Calculated properties

## rutile GeO2, nitrogen replacing oxygen, q = -1
r²SCAN results
distance from N to Ge (the 3 nearest Ge): 1.83 Å
stretching force constant between N and Ge (the 3 nearest Ge): 17.1 eV/Å²